DFT results

| Compound | Method | Remark | Static dielectric constant |
|---|---|---|---|
| amorphous (ZrO2)0.947(Al2O3)0.053 | r²SCAN | a learned potential made the glass | 21.277 |
| amorphous (Al2O3)0.304(La2O3)0.296(SiO2)0.4 | r²SCAN | a learned potential made the glass | 13.364 |
| amorphous (ZnO)0.491(B2O3)0.227(SiO2)0.282 | r²SCAN | a learned potential made the glass | 7.080 |
| amorphous Zn73Ga13Mg8W6 oxide | r²SCAN | a learned potential made the glass | 12.786 |
| amorphous In18As6Te58Se18 | r²SCAN | a learned potential made the glass | 30.444 |
| amorphous (SiO2)0.795(Al2O3)0.072(P2O5)0.072(Y2O3)0.06 | r²SCAN | a learned potential made the glass | 5.233 |
| amorphous Ge28As15Se57 | r²SCAN | a learned potential made the glass | 10.300 |
| amorphous (SiO2)0.734(La2O3)0.266 | r²SCAN | a learned potential made the glass | 12.004 |
| amorphous Ti63Al20La17 oxide | r²SCAN | a learned potential made the glass | 24.589 |
| amorphous (SnO2)0.54(Ga2O3)0.255(In2O3)0.204 | r²SCAN | a learned potential made the glass | 14.543 |
| amorphous (SiO2)0.89(ZnO)0.11 | r²SCAN | a learned potential made the glass | 4.406 |
| amorphous (SiO2)0.582(Na2O)0.227(Al2O3)0.191 | r²SCAN | a learned potential made the glass | 6.208 |
| amorphous (SnO2)0.663(Ga2O3)0.143(ZnO)0.194 | r²SCAN | a learned potential made the glass | 13.177 |
| amorphous (Ta2O5)0.517(Y2O3)0.178(SiO2)0.305 | r²SCAN | a learned potential made the glass | 13.018 |
| amorphous (B2O3)0.214(SiO2)0.359(Al2O3)0.166(TiO2)0.262 | r²SCAN | a learned potential made the glass | 6.112 |
| amorphous (SiO2)0.724(MgO)0.195(B2O3)0.043(Al2O3)0.038 | r²SCAN | a learned potential made the glass | 4.739 |